Calculated properties

A Zn atom (with a share of the trapped electrons; neighbours O at 1.99, 2.03 and 2.12 Å; nearest metal Ga at 2.46 Å; 4.63 Å from the defect) at interstitial H (charge -1; as a hydroxyl; nearest metals In at 2.6 Å, In at 2.6 Å, Ga at 2.7 Å, Ga at 2.8 Å and In at 2.8 Å) in low-density a-InGaZnO$_4$ model with ρ = 5.24 g·cm⁻³ was studied in LAK ΔSCF on r2SCAN geometries (remark: not checked against measurements; a learned potential made the glass; metals trap two of the electrons, and in HSE06 such forms are almost never as stable as charge +1; without the cell's charged background, about 0.2 eV higher per unit of positive charge), where its zinc 2p core-level binding energy minus its mean value in the film without defects equals -0.07 eV.